Calculated properties

Compound  Case  Functional  Remark  Result
NiCl2 adsorbed on Si-terminated NiSi2(111) precovered with 6.1 I per nm²  1.15 nm² cell  rev-vdW-DF2  this method missed its lab check on clean surfaces; a bond is so stretched that an adsorbate may be little more than its pieces  adsorption energy (negative if bound) -2.94 eV
bare TiN(100)  Si atom (in SiH3; bonded to 3 H, and to 2 Ti of the surface) of the adsorbed product of the step Si2H6 → SiH3* + SiH3*, coverage 0.86 per nm²  r²SCAN+rVV10  the product may have lower forms  shortest bond length Si-H 1.50 Å; longest bond length Si-H 1.56 Å; shortest bond length Si-Ti (to the surface) 2.65 Å; longest bond length Si-Ti (to the surface) 3.04 Å; height above the adsorbate-free surface's top heavy atom 2.4 Å
otherwise clean GaAs(001)-β2(2×4)  reaction H2(g) + CH3* → H* + CH4(g) (exchange with a surface group; the molecule's H atom bonds to the surface group's C atom, and the rest of the molecule stays on the surface) at a surface Ga atom at the trench's edge, a neighbouring As bears H, 2.55 nm² cell  transition-state theory on ωB97M-V//r²SCAN+rVV10  not checked against measurements  log10 of the rate of crossing the barrier in s⁻¹ (from the gas at 1 Torr, per free site, 400 °C) -9.0; log10 of the rate of crossing the barrier in s⁻¹ (from the gas at 1 Torr, per free site, 550 °C) -6.8; log10 of the rate of crossing the barrier in s⁻¹ (from the gas at 1 Torr, per free site, 700 °C) -5.2
reaction Rh(C2H4)2(acac)* + H* → Rh(C2H4)2* + Hacac* on Rh(111) precovered with 10.2 H per nm²  1.57 nm² cell, Hacac: acetylacetone (enol), acac: acetylacetonate  harmonic transition-state theory on rev-vdW-DF2  this method missed its lab check on clean surfaces' barriers; only an estimate, as no saddle converged; may be too fast, as any rise to the separated fragments isn't counted  log10 of the forward rate constant in s⁻¹ (200 °C, per site at unit coverages) 3.9; log10 of the forward rate constant in s⁻¹ (300 °C, per site at unit coverages) 6.0; log10 of the forward rate constant in s⁻¹ (400 °C, per site at unit coverages) 7.4